Computed values

Task: estimate the r²SCAN result for CoNi$_2$Pd [P4/mmm] (remark: metallic, and in good metals electrons carry most of the heat).
Answer: B/G 2.41, v$_l$ 5.70 km s⁻¹, shear-wave speed c$_s$ 2.95 km s⁻¹, Debye-averaged speed of sound 3.30 km s⁻¹, θ$_{Debye}$ 432 K and minimum lattice thermal conductivity 1.2 W m⁻¹ K⁻¹